According to HSE, a random alloy of Cu3Sb0.25As0.75S4 in I-42m has a theoretical band gap with SOC of 0.64 eV, a theoretical Eg^dir of 0.75 eV and a theoretical Eg bowing factor of 0.05 eV.
According to r2SCAN+rVV10 with HSE06 band edges, a P vacancy in CuPt-ordered In2AsP has a number of unpaired electrons in the +1 charge state of 0.00, a number of unpaired electrons in the 0 charge state of 1 and a number of unpaired electrons in the -1 charge state of 0.00.
According to HSE, CrH16C8O2Br2(010) in P-1 (a half-occupied layer of H termination above a half-occupied layer of H and HC, from the bulk band edges) has an ionisation energy of 4.48 eV.
According to r2SCAN with HSE06 band edges, a S vacancy in Y3GaS6 in Cmc2_1 (Wyckoff 8b, (x, y, z) = (0.16, 0.03, 0.29)) (remark: further charges may be stable) has a number of unpaired electrons in the +2 charge state of 0.00, a number of unpaired electrons in the +1 charge state of 1 and a number of unpaired electrons in the 0 charge state of 0.00.
At the HSE level, a P vacancy adjacent to an In vacancy in InP (remark: v_In–v_P(+2) can rearrange into a lower defect; at or just beyond a band edge in HSE06) shows a (2+/1+) double donor level above the valence band of -0.05 eV and a (2+/1+) double donor level below the conduction band of 1.40 eV.
At the r²SCAN level, Nb2InC MAX phase(10-11) in P6_3/mmc (a half-occupied layer of C termination above In) shows a work function of 4.20 eV.
According to PBE0, H at an interstitial site adjacent to a Si vacancy in sinoite (Si2N2O) (remark: the host may rearrange around v_Si–H_i(-1); the host may rearrange around v_Si(-2); v_Si can rearrange into a lower defect) has a pair binding energy (energy cost of separating the pair) for V_Si (q = -2) + H_i (q = +1) → (V_Si–H_i) (q = -1) of 3.52 eV.
According to r²SCAN, the (001) surface of Cu3Se2 in P-421m (ending in Se over Cu) has a mean of the two principal surface stresses (tension positive) of 0.4 N/m.
According to r²SCAN, the (311) surface of Nd2HgO4 in C2/m (ending in 0.5 O (out of NdO) over half a plane of Hg, O, NdO0.5 (out of NdO) and NdO) has a surface energy σ of 0.90 J/m^2.
At the r2SCAN with HSE06 band edges level, B vacancy in Ba2BN2F in Pnma shows a (3+/2+) triple donor level above the valence band of 0.13 eV, a (3+/2+) triple donor level below the conduction band of 3.56 eV, a (2+/1+) double donor level above the valence band of 1.04 eV, a (2+/1+) double donor level below the conduction band of 2.65 eV, a (1+/0) donor level above the valence band of 2.37 eV and a (1+/0) donor level below the conduction band of 1.32 eV.
According to r2SCAN+rVV10 with HSE06 band edges, substitutional F on the Se site in TeSe2 in R-3m (under the most favorable growth conditions for the defect) has a formation energy with the Fermi level at midgap of 0.35 eV.
According to r²SCAN, CoNi3(10-11) in R-3m (a half-occupied layer of Ni termination above Ni and Co) has a site-projected magnetic moment of the outermost Ni atoms of 0.89 μB and a site-projected magnetic moment of the outermost Co atoms of 2.04 μB.